Simulation summary

PET-OMAD-S (machine-learned potential) run on monoclinic ordered In0.5Al0.5P0.25Sb0.5As0.25 in No. 5 finished: B0 = 56 GPa
DFT (LDA) run on rhombohedral ordered Cs1.5Li1.5Bi in No. 166 finished: B0 = 14 GPa